Formula  Method  Remark  Hirshfeld (stockholder) charge of ruthenium in the product [e]
Ru(CH2CHCH2)2 + HI → RuH(CH2CHCH2)2I (gas phase, oxidative addition)  ωB97X-D3(BJ)  a species has a lower, rearranged form  0.36